We ran LC-ωPBE-D3(BJ)/SMD//B3LYP-D4 on the Si-N bond-breaking reaction in wet etching of silicon nitride by aqueous HF plus H3O⁺ (cluster model Si(OH)3-NHSi(OH)3) (3 further explicit waters, etchant at 1 mol/L, its parts already together, associative path) (remark: this method missed its lab check; the change with temperature is unreliable; ωB97M-V's Si-N barriers are far below those from measured etch rates) and found that its lg(k/s⁻¹) per bond from Eyring theory at 80 °C and c(preassociated etchant) = 1 mol/L is 7.6.

When Cl-doped SnO2 (P42/mnm, 2.08% of O sites substituted, 1.1×10²¹ cm⁻³) (periodic array of neutral dopants, at the undoped r2SCAN lattice, site symmetry mm2, no spin-orbit coupling) is calculated with LAK on r²SCAN geometries (remark: not checked against measurements; another form is close in energy, and other methods may prefer it), the electron–dopant scattering potential (rms matrix element × cell volume) for states 0.65 Å⁻¹ apart and 1.50 eV from the band edge is 48 eV Å³.

We ran RPBE + defect scattering theory on off-center C_Si in Ru2Si (Pnma) (remark: not checked against measurements) and found that its direction-averaged residual resistivity per atomic percent in the dilute limit is 20.6 μΩ cm per at.%.

We ran PBE0-D3(BJ)//ωB97X-D3(BJ) on Br atom elimination from HfCl3Br upon gas-phase electron capture to leave the HfCl3⁻ anion (remark: not checked against measurements) and found that its minimum energy thermochemically required for the reaction at 0 K is 3.31 eV.

When AlMe3 adsorbed on amorphous SiO2 with 4.1 F per nm² (coverage 0.69 per nm², reacted: split into AlC2H6 (on F and O) and CH3 (on Si), 1 Al-C bond opened) is calculated with r²SCAN+rVV10 (remark: not checked against measurements; one small patch, and a learned potential made the glass; counts from the monomer, though the vapour can be largely dimers; the surface is metastable, as it has a lower form; other products may be lower), the reactive adsorption energy E_ads vs. gas-phase adsorbate (more negative = stronger binding) is -2.20 eV.

When the gas-phase reaction TiCl3(NHMe) → TiCl3 + NHMe is calculated with a collision-limit estimate on r²SCAN-D4//PBE0-D3(BJ) (remark: not checked against measurements), the upper bound on log10(k∞/s⁻¹) at 200 °C is -17.0, the upper bound on log10(k∞/s⁻¹) at 300 °C is -10.8 and the upper bound on log10(k∞/s⁻¹) at 400 °C is -6.5.

When the second transition state in the aqueous cleavage of the Ge-Si bond of Ge(SiH3)(OH)2-SiH3 (a cluster model of SiGe) by F⁻ (4 further explicit waters, etchant at 1 mol/L, associative path; at this point: Ge-Si breaks) is calculated with ωB97M-V/SMD//B3LYP-D4, the Wiberg bond order (WBO) of the germanium–silicon bond to the leaving group is 0.12, the IAO partial charge of the central Ge is 1.32 e and the partial charge on the leaving silicon from intrinsic atomic orbital analysis is -0.28 e.

When an In atom (neighbours O at 2.13, 2.13, 2.17, 2.21 and 2.23 Å; H at 1.87 Å; nearest metal Ga at 3.12 Å; 1.87 Å from the defect) at interstitial H (charge 0; as H on metal; nearest metals Zn at 1.7 Å, In at 1.9 Å, In at 2.8 Å, Zn at 2.9 Å and Zn at 3.0 Å) in a-InGaZnO (In:Ga:Zn = 3:1:2) is calculated with HSE06 on r²SCAN geometries (remark: a learned potential made the glass; the structure isn't a minimum in HSE06; this method's Ga and In couplings were 30 to 70% too small in two measured radicals; the isotropic part lacks core polarization; this form is never the stable one in HSE06), the isotropic ¹¹⁵In HFCC is -96.0 MHz, the smallest-magnitude principal value of the ¹¹⁵In hyperfine tensor is -41.0 MHz, the ¹¹⁵In HFCC (intermediate-magnitude principal component) is -122 MHz and the principal ¹¹⁵In hyperfine coupling constant of greatest magnitude is -126 MHz.

When Cr_Mo with an adjacent Te vacancy in freestanding single-layer 2H-MoTe2 is calculated with rev-vdW-DF2 (remark: such values missed their lab check), the charge-state transition level (-1/-2) referenced to the VBM is 1.44 eV, the charge-state transition level (-1/-2) under the CBM is -0.33 eV and the (-1/-2) transition level referenced to vacuum is -3.64 eV.

We ran r²SCAN on r²SCAN+rVV10 geometries on a free-standing (101) film of 8 cation layers cut from polar orthorhombic (Pca21) Hf0.5Zr0.5O2 (polar axis c, Hf and Zr in alternate planes, at -3% biaxial strain, bare, faces named by its polarization as cut) (remark: not checked against measurements) and found that its bulk energy difference ΔE (equally strained parent crystal minus unstrained monoclinic P21/c) is 145.3 meV per cation.

When an O atom (in C5MoO5; bonded to C; O-C 1.15 Å) of the adsorbed product of the step Mo(CO)6 → Mo(CO)5* + CO on hydroxylated monoclinic HfO2(-111), with 2.3 terminal OH and 2.3 bridging OH per nm² (coverage 0.76 per nm²) is calculated with HSE06 ΔSCF on r²SCAN+rVV10 geometries (remark: its lab check passed, but had no case like this; the product may have lower forms), the O 1s binding energy (referenced to the vacuum level of the adsorbate-free surface, calibrated to one measured line) is 537.77 eV and the O 1s chemical shift referenced to the substrate's own O 1s line is 2.57 eV.

When Ti replacing Si at the (112)[1-10] STGB in C11b MoSi2 (one solute atom per 0.82 nm²) is calculated with r²SCAN (remark: not checked against measurements), the Rice-Wang embrittlement energy per solute atom, signed negative for embrittlers and positive for cohesion enhancers, solute not redistributed after cleavage is 0.69 eV, the W_sep(segregated) − W_sep(clean), as-cleaved solute position is 0.14 J/m² and the free surface segregation energy E_seg (bulk MoSi2 substitutional reference, solute not moved from its as-cleaved site, exothermic negative) is -0.59 eV.

We ran HSE06 on a N dopant on an O site neighboring a Cl dopant on an O site in β-gallium oxide (C2/m) (in its lowest form at each charge) (remark: the supercell may bias an open shell's anisotropy; its two charges lie on unlike sites or axes; not checked against measurements) and found that its Fermi level above E_V at which the stable charge state changes between +1 and 0, for a hydrostatic volume change of -1.5% is 1.856 eV, its Fermi level above E_V at which the stable charge state changes between +1 and 0, for a hydrostatic volume change of +1.5% is 1.841 eV, its CTL (+1/0) referenced to the valence band edge, -2% in-plane biaxial strain on (001) is 1.832 eV, its CTL (+1/0) referenced to the valence band edge, +2% in-plane biaxial strain on (001) is 1.795 eV, its defect level E(+1/0) − E_v, uniaxially stressed along [100] to -1% strain is 1.862 eV and its defect level E(+1/0) − E_v, uniaxially stressed along [100] to +1% strain is 1.830 eV.

When C_S in free-standing monolayer 2H-MoS2 is calculated with HSE06 (remark: a lower bound, as the guest's own compounds aren't counted; not checked against measurements), the formation energy of the neutral defect under Mo-rich conditions, with C from graphite is 2.53 eV and the formation energy of the neutral defect under S-rich conditions, with C from graphite is 3.99 eV.

We ran rev-vdW-DF2 on the reaction TiF4(g) + 12 SiH2Cl2(g) → TiSi2(s) + 8 SiHCl3(g) + 2 SiF2(g) + 8 H2(g) (remark: this method missed its lab check, putting depositions too far uphill) and found that its ΔE_elec of reaction is 1.17 eV, its ΔG_rxn (200 °C, each gas at 1 bar) is -1.46 eV, its ΔG_rxn (300 °C, each gas at 1 bar) is -1.92 eV and its ΔG_rxn (400 °C, each gas at 1 bar) is -2.41 eV.

We ran r²SCAN+rVV10 on a lone Hf atom on a free-standing graphene membrane with a divacancy, 4 of its perimeter carbon atoms being replaced by O (remark: this method missed its lab check) and found that its E_TS − E_free atom for penetration through the sheet is -4.55 eV, its saddle-point energy for Hf permeation through the sheet, relative to bulk Hf is 2.14 eV and its energy change from an adatom on the pristine sheet to the transition state for crossing the sheet is -2.91 eV.

When an O atom (bonded to 1 In and 3 Zn; 3.07 Å from the defect) at an O vacancy holding one H (charge +1; as H on metal; the missing O was bonded to 1 In and 3 Zn; nearest metals Zn at 1.8 Å, In at 2.1 Å, Zn at 2.3 Å, Zn at 2.5 Å and Zn at 3.6 Å) in a-InGaZnO (In:Ga:Zn = 1:1:2) is calculated with LAK on r²SCAN geometries (remark: such values missed their lab check; a learned potential made the glass), the ¹⁷O quadrupolar coupling constant C_Q is 1.69 MHz.

When the hcp Ru(0001) / AlAu2-terminated P21/m AuAl(101) junction (listed from the bottom up, matched at 10:2 surface cells, strained by up to 2.7%, each crystal's close-packed rows turned from the last one's by 8°) is calculated with r²SCAN (remark: an idealized interface), the net Bader charge of the lower Ru normalized to interface area is -3.0 e/nm² and the net Bader charge per area σ_Bader of the upper AuAl is 3.0 e/nm².

When an O atom (bonded to 1 In, 1 Ga and 1 Zn; 3.74 Å from the defect) at interstitial H (charge -1; as H on metal; nearest metals Zn at 1.6 Å, Zn at 1.7 Å, Ga at 2.3 Å, Zn at 2.8 Å and In at 3.1 Å) in a-InGaZnO (In:Ga:Zn = 1:3:6) is calculated with r²SCAN (remark: not checked against measurements; a learned potential made the glass; usually not the lowest form at this charge; without the cell's charged background, about 0.2 eV higher per unit of positive charge; with the core hole its sign may differ), the O 1s binding energy shift without final-state effects, relative to the O average in the defect-free film is -0.49 eV and the initial-state oxygen 1s core-electron binding energy minus that of the same atom without the defect is -0.06 eV.

We ran r²SCAN-D4//ωB97X-D3(BJ) on the gas-phase dissociative ionization e⁻ + NbF4 → NbF3⁺ + F + 2 e⁻ (remark: not checked against measurements) and found that its minimum energy thermochemically required for the reaction at 0 K is 14.01 eV.

We ran HSE06 on r²SCAN geometries on the recoil ejection of SiF from the surface of surface formed when 3.4 F atoms per nm² are added to clean Si(100) with p(2×2) dimer buckling (kick along the outward normal to the group SiF as a whole, which has 3 Si-Si bonds to the surface and whose Si lies 1.52 Å below the highest atom, 1.18 nm² cell at 0 K) (remark: the same calculation in r2SCAN missed its lab check on differences between elements' cohesive energies) and found that its rigid separation energy of neutral SiF from the surface (no atoms relaxed) is 6.28 eV.

When electron-impact ion-pair formation from gas-phase Se(SiH3)2 producing Se(SiH3)⁻ and SiH3⁺ is calculated with ωB97M-V//ωB97X-D3(BJ) (remark: not checked against measurements), the minimum energy thermochemically required for the reaction at 0 K is 8.64 eV.

When the aqueous conversion of [Ru(C3H5O3)(H2O)4]²⁺ (octahedral, doublet, ligand bound by 1 alcohol OH and 1 carboxyl O, protonated at coordinated alcohol O) to [Ru(C3H5O3)(H2O)5]²⁺ (octahedral, doublet, ligand bound by 1 alcohol O, protonated at carboxyl O) (balanced by liquid water; ligand, in any protonation state: L-lactate) is calculated with LC-ωPBE-D3(BJ)/SMD//B3LYP-D4 with no outer waters (remark: not checked against measurements), the ΔG° at 25 °C is 15.9 kJ mol⁻¹.

We ran r²SCAN on a Pd dopant on a Mg site in magnesium oxide (MgO) (in its lowest form at each charge) (remark: not checked against measurements) and found that its Ω_rel at q = 0 is 5.8 Å³.

We ran rev-vdW-DF2 on carbon adatom layer on the aluminum-terminated Al3Ti(110) surface (1.4 nm² cell) and found that its work function for an areal density of 0.7 adsorbates per nm² is 4.31 eV and its mean net charge per adsorbate from Bader analysis, coverage 0.7 per nm² is -2.43 e.

We ran HSE06 on a H interstitial neighboring a Mg dopant on a Si site in 4H-silicon carbide (P63mc) (4H polytype, charge 0, spin 1/2, on the quasi-cubic site of Si, about C1 symmetry, nucleus: C with 3 Si at 1.85 to 1.87 Å and 1 Mg at 2.07 Å, with the most spin) and found that its smallest-magnitude principal value of the ¹³C hyperfine tensor is -1.14 MHz, its A(¹³C) principal value (second largest in magnitude) is -1.29 MHz, its principal ¹³C hyperfine coupling constant of largest magnitude is 133 MHz and its core-polarization correction to the ¹³C Fermi-contact hyperfine coupling is -51.9 MHz.

When gaseous WO(NH2) (name: amidooxotungsten) is calculated with ωB97M-V//ωB97X-D3(BJ), the proportion of W 5d character in the vertically ionised molecular orbital is 46 %, the proportion of W 6s character in the vertically ionised molecular orbital is 33 %, the proportion of O 2p character in the vertically ionised molecular orbital is 11 %, the fraction of the vertically ionized orbital outside the occupied free-atom shells is 6 % and the rms radius of the orbital vacated by ionization without geometry relaxation is 1.5 Å.

We ran PBE0-D3(BJ)//ωB97X-D3(BJ) on the gas-phase dissociative ionization e⁻ + Si(vinyl)Cl2 → Si(vinyl)Cl⁺ + Cl + 2 e⁻ (remark: not checked against measurements) and found that its minimum energy thermochemically required for the reaction at 0 K is 11.75 eV.

We ran optB86b-vdW on antiparallel BL SnSe2 in the AbC AcB → AbC BaC sliding transition (under a vertical pressure of 8 GPa, sites lettered from the bottom, anions in capitals) (remark: the same calculation in r2SCAN+rVV10 missed its lab check; sensitive to the choice of valence shells) and found that its shear domain wall thickness in the FK model is 1.52 nm.

When adsorbed IrO2 on Ir(111) is calculated with RPBE//rev-vdW-DF2 (remark: the same calculation in rev-vdW-DF2 missed its lab check on binding energies), the harmonic Gibbs free energy of adsorption at 10 Pa and 200 °C is -1.74 eV, the harmonic Gibbs free energy of adsorption at 10 Pa and 300 °C is -1.46 eV and the harmonic Gibbs free energy of adsorption at 10 Pa and 400 °C is -1.19 eV.

We ran scalar-relativistic MP2 on an isolated pair of neutral K and Ni atoms (lowest electronic state found, relative to the separate atoms) (remark: not checked against measurements; less sure, as one determinant describes the pair poorly) and found that its V(r = 1.6 Å) is 3.501 eV and its V(r = 1.8 Å) is 1.625 eV.

We ran r²SCAN on an O atom (neighbours Ga at 1.86 Å (which has 4 O), Ga at 1.86 Å (4 O), Ga at 1.88 Å (4 O)) in low-density amorphous InGaZnO4 (5.24 g/cm³) (defect-free, quenched sample 7) (remark: not checked against measurements; a learned potential made the glass) and found that its O 1s binding energy shift without final-state effects, relative to the O average in the defect-free film is 0.65 eV.